When the reaction SnCl4 → SnCl3* + Cl* on Si(100)-(2×1) with two H per dimer, one on each dimer atom (supercell area of 1.18 nm²) is calculated with rev-vdW-DF2//r²SCAN+rVV10 (remark: not checked against measurements), the ΔE_rxn (separated reactants → adsorbed products) is -0.91 eV.

When a shorted capacitor of tetragonal (P4mm) BaTiO3 (001) between Ni-ended NiAl(001) electrodes (17 cation planes thick, ending in TiO2, CsCl-type NiAl strained to fit the film, abrupt single-domain model, planes counted from the interface that the polarization points away from) is calculated with r²SCAN+rVV10 (remark: not checked against measurements), the g(EF) for cation layer 7 is 0.021 per eV per cation, the g(EF) for cation layer 8 is 0.00051 per eV per cation, the g(EF) for cation layer 9 is 0.059 per eV per cation, the g(EF) for cation layer 10 is 0.0013 per eV per cation, the g(EF) for cation layer 11 is 0.14 per eV per cation and the g(EF) for cation layer 12 is 0.0027 per eV per cation.

When O vacancy decorated with 2 F atoms near the amorphous HfO2/amorphous In2O3 interface (distance from interface 1 into the amorphous HfO2: 5.4 Å) is calculated with DFT (r2SCAN) (remark: one site in one model; a nearby site is lower; a lower state of another sort isn't counted; a lower structure may be missing; not checked against measurements), the energy required to remove 2 F as free atoms, with EF at the VBM of amorphous In2O3 is 7.22 eV, the E_bind(2 F) referenced to free atoms, positive for binding, at EF = midgap of a-In2O3 is 8.34 eV and the energy released on binding 2 free F atoms, for EF = E_CBM of amorphous In2O3 is 9.47 eV.

When SiF3CH3* → CH3* + SiF3* on Ni/Si-terminated NiSi(111) is calculated with rev-vdW-DF2 (remark: this method missed its lab check), the activation energy from the adsorbed reactant is 1.57 eV and the energy of the activated complex relative to the reactant in the gas phase is 1.26 eV.

We ran ωB97X-D3(BJ) on the transition state of the gas-phase abstraction Ir(EtCp)(cod) + OH → Ir(cyclo[CH2CH2CHCHCH2CHCHCH])(EtCp) + H2O (doublet path; cod: 1,5-cyclooctadiene) and found that its breaking C–H bond length is 1.18 angstrom, its Mayer bond index of the breaking C···H bond is 0.74, its O···H separation in the nascent bond is 1.43 angstrom and its MBO of the forming O–H bond is 0.28.

We ran HSE06 at r²SCAN's lattice on Ge on Si's site next to interstitial H in alpha-quartz SiO2 (P3221) (charge +1, C1 symmetry) and found that its length of the H–O bond at the defect center in a supercell of 72 lattice sites with single-k-point sampling is 0.984 angstrom and its H···O distance from the defect's H to the nearest acceptor it faces (72-site supercell, single k-point) is 2.132 angstrom.

When the surface reaction Al(C2H5)2(acac)(ads) → Al(C2H5)2(ads) + acac(ads) on Al/Rh-terminated RhAl(110) (acac: acetylacetonate) is calculated with rev-vdW-DF2 (remark: this method missed its lab check; only an estimate, as no saddle converged), the activation energy from the adsorbed reactant is 1.13 eV and the energy of the activated complex relative to the reactant in the gas phase is -0.53 eV.

When the band of the O-H stretch of OH bonded to Hf (one mode per cell) on amorphous HfO2 with 6.7 OH/nm² (simulation cell of 1.2 nm²) is calculated with DFT-PBEsol (remark: not checked against measurements; one small patch, and a learned potential made the glass), the IR intensity per cell with the field normal to the surface is 4.6 km/mol.

We ran r²SCAN+rVV10 on rev-vdW-DF2 geometries on an ordered monolayer of the sulfonic acid C8H18O3S (R-SO3H → RSO3* + H*, R = octyl, H* on a surface anion) on bare monoclinic ZrO2(-111) substrate (remark: this kind of calculation missed its lab check) and found that its packing density with the lower energy per molecule (2.25 vs. 4.51) is 2.25 molecules/nm².

When the reaction MoO2Cl2 → MoOCl2* + O* at a full inhibitor layer of acetylacetone (enol) (bound by Hacac → C5H7O2* + ½ H2; 2.7 per nm²) on clean tungsten (110) surface (supercell area 1.48 nm², p_gas = 10 Pa) is calculated with transition-state theory on r²SCAN+rVV10 (remark: not checked against measurements; from a constrained structure, not a true saddle; the rate leaves out the wait in a deeper state, so may be far too fast; the top may be a constrained point on the way into the layer; with estimated vibrations), the activation energy for reaction out of the adsorbed state from the Arrhenius equation at 400 °C is 0.43 eV, the log10 of the attempt frequency for reaction from the adsorbed state in s⁻¹ at 400 °C is 12.2, the decadic logarithm of the rate coefficient in s⁻¹ for reaction out of the adsorbed state at 400 °C is 9.0, the decadic logarithm of the reverse reaction rate constant, k in s⁻¹, at 400 °C is -10.3 and the log10 of the reaction probability per impingement at T = 400 °C is -3.7.

When gaseous InMe(vinyl)⁻ (singlet, anion of: methyl(vinyl)indium) is calculated with ωB97X-D3(BJ), the centre-to-ligand In–C distance is 2.286 angstrom and the C–In–C interatomic angle is 93 deg.

When TiO2 in the anatase structure with Ti-site substitution of 1 Hf per 8 f.u. (pseudomorphic (001) layer, biaxial strain ε∥ = 0%, P-42m, indexed on the ideal anatase cell with b ≥ a) is calculated with DFT-PBEsol (remark: the same calculation in PBEsol on the r2SCAN+rVV10 structure missed its lab check), the electronic dielectric constant along a is 6.49, the bb component of the electronic dielectric tensor is 6.49 and the high-frequency dielectric constant along c is 5.90.

We ran HSE06+D3(BJ)//r²SCAN+rVV10 on Sn2 cluster adsorbed on clean MgO(100) (putative global minimum, unreacted with the surface) (remark: the same calculation in r2SCAN+rVV10 missed its lab check) and found that its E_bind per atom, free-atom reference (positive = stable) is 2.44 eV.

We ran r²SCAN ΔSCF on r²SCAN+rVV10 geometries on a Cl atom (bonded to Ti of the surface) of reacted SiMe3Cl (split into C3H9Si (on N and Ti) and Cl (on Ti)) on bare TiN(100) (coverage 0.86 per nm²) (remark: its lab check passed, but had no case like this; other products may be lower) and found that its Cl 2p3/2 BE (vs. EF, one-point calibration to experiment) is 198.23 eV.

We ran RPBE ΔSCF on r²SCAN+rVV10 geometries on a C atom (in CH3Cl2Si; bonded to 3 H and Si) of reacted SiMeCl3 (split into CH3Cl2Si (on Co and Si) and Cl (on Co and Si)) on (111)-oriented CoSi2 with a bare surface ending in the atomic planes Si, Co, Si (adsorbed at an areal density of 0.91/nm²) (remark: not checked against measurements; other products may be lower) and found that its core-level C 1s binding-energy shift (relative to C bonded to 3 H and Si in gaseous SiMeCl3, after adding the adsorbate-free surface's work function) is -1.90 eV.

When the reaction MoO2(acac)* + H2 → MoHO2* + Hacac on β-Si3N4(0001) with 6.0 OH and 6.0 NH per nm², carrying the product of O-H* + MoO2(acac)2 → O-MoO2(acac)* + Hacac (1.50 nm² cell, gas at 10 Pa) is calculated with transition-state theory on rev-vdW-DF2//r²SCAN+rVV10 (remark: not checked against measurements; the slab has a lower form), the log10 of the net turnover frequency in s⁻¹ at 150 °C, neglecting competing reactions is -12.8, the log10 of the net turnover frequency in s⁻¹ at 250 °C, neglecting competing reactions is -9.6, the log10 of the net turnover frequency in s⁻¹ at 350 °C, neglecting competing reactions is -7.6 and the log10 of the net turnover frequency in s⁻¹ at 450 °C, neglecting competing reactions is -6.2.

We ran harmonic transition-state theory on optB88-vdW//rev-vdW-DF2 on the reaction SiH2CH3* → SiHCH3* + H* on Co/Si-terminated CoSi(100) (remark: the same calculation in rev-vdW-DF2 missed its lab check on barriers) and found that its 200 °C forward rate constant, log10(k/s⁻¹) is 11.7, its 300 °C forward rate constant, log10(k/s⁻¹) is 11.9, its 400 °C forward rate constant, log10(k/s⁻¹) is 12.1 and its lg(k_rev/s⁻¹) at 300 °C, site-normalised, unit coverages is 11.9.

We ran r²SCAN+rVV10 on a free-standing (110) film of 3 cation layers cut from polar orthorhombic (Pca21) Hf0.5Zr0.5O2 (polar axis c, Hf and Zr in alternate planes, bare) (remark: not checked against measurements; it may have no barrier to the lower form; only metastable) and found that its surface stress along the 5.06 Å cell edge (tensile positive) is -1.58 N/m, its surface stress τ transverse to the 5.06 Å unit-cell edge (τ > 0 tensile) is 3.70 N/m and its surface shear stress magnitude along the 5.06 Å cell vector is 0.59 N/m.

We ran HSE06 + Boltzmann transport with a constant mean free path on LaAg3Al2 (P6/mmm) (geometry optimized at the r²SCAN level) (remark: not checked against measurements) and found that its three-axis-averaged transverse orbital Δρ/ρ(0) at Bℓ = 100 T nm (ℓ the mean free path) is 2.0 %, its three-axis-averaged transverse orbital Δρ/ρ(0) at Bℓ = 1000 T nm (ℓ the mean free path) is 50 %, its ordinary (orbital) longitudinal magnetoresistance averaged over three axes at a field–mean-free-path product of 100 T nm is 0.93 % and its ordinary (orbital) longitudinal magnetoresistance averaged over three axes at a field–mean-free-path product of 1000 T nm is 18 %.

We ran RPBE on Al self-adatom on fcc Al(111) (ideal unreconstructed surface, larger cell, N_sites = 150) (remark: the same calculation in r2SCAN missed its lab check) and found that its migration barrier is 0.04 eV.

We ran DFT (r2SCAN) on an In atom (bonded to 6 O; 3.75 Å from the defect) at an O vacancy holding two H (charge +2; as one H on metal and a hydroxyl; the missing O was bonded to 1 In and 3 Zn; nearest metals Zn at 2.0 Å, Zn at 2.0 Å, In at 2.1 Å, Zn at 2.4 Å and Zn at 3.6 Å) in amorphous oxide with a metal composition of In:Ga:Zn = 1:1:2 (remark: such values missed their lab check, which had only other elements; a learned potential made the glass) and found that its ¹¹⁵In quadrupole coupling C_Q (eQV_zz/h) is -276 MHz and its EFG asymmetry parameter η is 0.82.

When an O atom (bonded to 3 In; 2.70 Å from the defect) (the lower in shift of 2 such) at an O vacancy (charge 0; the missing O was bonded to 3 In; nearest metals In at 1.8 Å, In at 2.3 Å, In at 2.3 Å, In at 3.1 Å and In at 3.6 Å) in amorphous oxide with a metal composition of In:Ga:Zn = 10:1:1 is calculated with DFT (r2SCAN) (remark: not checked against measurements; a learned potential made the glass; it may ionize in a larger cell; with the core hole its sign may differ), the O 1s XPS binding energy shift (initial-state approximation) referenced to the mean of all O sites in the defect-free film is 0.36 eV and the ΔEB(O 1s, initial state) with respect to the same site in the defect-free cell is 0.26 eV.

We ran DFT (r2SCAN) on a substitutional Te atom in Ru (P63/mmc) and found that its ΔV_rel, 216-site supercell is 6.6 Å³, its separation between the defect atom and its nearest Ru neighbour is 2.71 angstrom and its Bader net charge of the tellurium atom forming the defect is 0.16 e.

We ran HSE06-D3(BJ)//r²SCAN+rVV10 on the reaction Co* + 2 Cl* + 2 PEt3(g) → Co vacancy + CoCl2(PEt3)2(g) at a top Co atom (originally bonded to 5 Cl) on CoCl2(10-14) (cell area 1.49 nm²) (remark: not checked against measurements; another spin state is close in energy) and found that its energy change of the overall reaction per etched atom is -0.03 eV.